DFT results

L21 TiCu2Al, -1.5% strain applied along the [110] axis / PBEsol / calculated band gap: 0.00 eV